[r²SCAN+rVV10] hydroxylated anatase TiO2(001) surface with 4.7 terminal OH per square nanometre, etch step HBr(g) → Br (on 1 Ti) + H (on 1 O) (HBr splitting its H-Br bond, starting over Ti and O), 1.28 nm^2 surface supercell: interatomic Br-H distance in the activated complex (bond cleaved by the reaction) = 1.61 Å, lower-bound estimate of the imaginary harmonic frequency at the transition state = 440 1/cm
[r²SCAN+rVV10] otherwise H-saturated Ge(110), reaction Br* + H* → HBr(g) (recombinative desorption) at two bonded surface atoms (Ge-Br and Ge-H), periodic surface cell, 1.36 nm²: d(Br–H) at the TS (bond formed) = 1.49 Å, R(Ge-H) in the transition-state geometry, bond broken = 2.29 Å, R(Ge-Br) in the transition-state geometry, bond broken = 2.93 Å, lower-bound estimate of the transition structure's imaginary frequency = 45 1/cm
[r²SCAN+rVV10] otherwise H-covered 4H-SiC(000-1) with bilayer steps, reaction Br* + H* → HBr(g) (recombinative desorption) at two neighbouring atoms of a step's edge (Si-Br and Si-H), 2.62 nm² cell (remark: the saddle may be that of another motion): d(Br–H) at the TS (bond formed) = 1.42 Å, R(Si-H) in the transition-state geometry, bond broken = 4.05 Å, R(Si-Br) in the transition-state geometry, bond broken = 4.03 Å, lower-bound estimate of the transition structure's imaginary frequency = 156 1/cm
[r²SCAN+rVV10] otherwise H-covered Si(001)-2×1, reaction Br* + H* → HBr(g) (recombinative desorption) at the two atoms of one dimer (Si-Br and Si-H), 2.36 nm² cell: d(Br–H) at the TS (bond formed) = 1.45 Å, R(Si-H) in the transition-state geometry, bond broken = 3.21 Å, R(Si-Br) in the transition-state geometry, bond broken = 3.68 Å, lower-bound estimate of the transition structure's imaginary frequency = 257 1/cm
[r²SCAN+rVV10] otherwise H-saturated Si(111), reaction Br* + H* → HBr(g) (recombinative desorption) at two neighbouring top atoms (Ge-Br and Ge-H), periodic surface cell, 1.15 nm²: d(Br–H) at the TS (bond formed) = 1.53 Å, R(Ge-H) in the transition-state geometry, bond broken = 2.06 Å, R(Ge-Br) in the transition-state geometry, bond broken = 3.57 Å, lower-bound estimate of the transition structure's imaginary frequency = 108 1/cm